Within r²SCAN+rVV10, a (211) slab of ErFeRu in Imma, orthorhombic is found to have an E_vac − EF of 3.62 eV. A (100) slab of NaCl-type ThS was studied in r2SCAN, where its E_vac − EF equals 2.04 eV. Experimentally, ThS (Fm-3m) has a work function of 3.4 eV (Richardson value, A = 100 A/cm2K2, thermionic emission). Within r²SCAN+rVV10, a (112) slab of CaAgBi2 in P4/nmm, tetragonal is found to have an E_vac − EF of 4.05 eV. A (131) slab of Y6GaS5 in C2/m, monoclinic was studied in r²SCAN+rVV10, where its E_vac − EF equals 2.73 eV.